Simulation summary

Calculations on PdCu3SbSe5 (P2_1/m) with HSE06+D3 yield a formation energy from the elements of -0.2 eV per atom.

With r2SCAN, we obtain for ZnCoBaAs2 (I-4m2) a formation energy from the elements of -0.7 eV per atom.

With r2SCAN, we obtain for corundum iridium sesquioxide (without spin polarization) a formation energy from the elements of -0.5 eV per atom.

Calculations on MgSb2S4 (Pbam) with r²SCAN+rVV10 yield a magnetization M of 0.0 Bohr magnetons per atom.

Calculations on RuRhBiO6 (Pmn2_1) with r²SCAN+rVV10 yield a formation energy from the elements of -1.1 eV per atom.

Calculations on ZnPd2Ni (P4/mmm) with r2SCAN yield a volume per atom of 13 Å^3/atom.

Calculations on Cs4SiI3 (I-43m) with SCAN yield a magnetization M of 0.0 Bohr magnetons per atom.

Calculations on sulphur (P2/c) (without spin polarization) with r²SCAN+rVV10 yield a formation energy from the elements of 0.0 eV per atom. In experiments on S (monoclinic, P21/c), the formation enthalpy is 0.297 kJ/mol (298 K, relative to rhombic sulfur).

With r2SCAN, we obtain for the (201) surface plane of HfPbF6 (Cmme) a VBM depth below vacuum of 8.6 eV.

With r2SCAN, we obtain for Hg2SiSF6 (Fd-3m) a formation energy from the elements of -2.2 eV per atom.

Calculations on FeRh3Al4 (Im-3m) with r2SCAN yield a volume per atom of 13 Å^3/atom.

Calculations on Al2FeTa (P-3m1) with r2SCAN yield a mass per unit volume of 7.88 g/cc, an energy above the convex hull of competing phases of 193 meV/atom, a cohesive energy of 5.10 eV per atom and a Fermi-level density of states of 0.42 per eV per atom.